First-principles data

We ran GGA-PBEsol on ScSnO2 (R-3m) and found that its heat of formation is -2.53 eV per atom.
We ran revTPSS on Bi2Au2NaK3 (Pm) (remark: doubtful: it includes the strain energy of another functional's geometry) and found that its heat of formation is -0.33 eV per atom.
When SrAg2SeTe (P3m1) is calculated with GGA-PBEsol, the heat of formation is -0.77 eV per atom.
When Ti4AuC2As (P-6m2) is calculated with rMS-RPBEl (remark: doubtful: it includes the strain energy of another functional's geometry), the heat of formation is -0.83 eV per atom.